Compound & Symmetry & Case & Method & Remark & Result \\
\hline
Ca2 In1 Sb13 & Fm-3m & - & r²SCAN+rVV10 & - & mass per unit volume 6.23 g/cc; energy relative to the most stable decomposition products 160 meV per atom; cohesive energy of the solid 2.86 eV atom⁻¹; total density of states (TDOS) at EF 0.51 per eV per atom \\
K1 Nb1 S2 & P21/m & - & DFT (r2SCAN) & the magnetic order is undecided & magnetic moment per atom 0.0 μB per atom \\
Al1 B1 Cu2 Se4 & I-4 & - & hybrid DFT (HSE06) & - & calculated minimum direct energy gap 2.64 eV; calculated Eg (with SOC) 2.59 eV \\
aluminum antimonate (AlSbO4) & Cmmm & temperature: 300 & DFT (r2SCAN) & - & c-axis lattice thermal conductivity at 300 K from the Boltzmann transport equation with r2SCAN 58.74 W m⁻¹ K⁻¹; phonon thermal conductivity divided by linear expansion coefficient at 300 K from r2SCAN 9.94 MW/m \\
F12 Hg4 N1 O1 Sb2 & F-43m & - & r²SCAN+rVV10 & - & heat of formation -1.8 eV atom⁻¹ \\
Ge2 O4 Sc4 Te1 & C2/c & nonmagnetic calculation & DFT (r2SCAN) & - & heat of formation -2.6 eV atom⁻¹ \\
Hf1 N3 Sc2 & P-3m1 & - & the Boltzmann equation for a metal (on r²SCAN's electron-phonon coupling, with PBEsol's spin-orbit correction) & - & r2SCAN electron mean free path at 300 K, including any spin-orbit correction 11.7 nm; resistivity due to phonon scattering at 300 K, calculated with the r2SCAN functional and any correction for spin-orbit interaction 13.26 uOhm cm; ρ(300 K) for 8 nm × 8 nm wire (r2SCAN, SOC-corrected where applicable) 28.8 uOhm cm; Drude relaxation time at 300 K (r2SCAN, with any spin-orbit correction) 12.9 fs; resistivity anisotropy ρ_max/ρ_min 1.38; smallest principal value of the phonon-limited resistivity tensor at 300 K 12.04 uOhm cm \\
Al1 Ga2 Li1 Te3 & P2/c & - & r²SCAN+rVV10 & - & magnetic moment per atom 0.0 μB per atom \\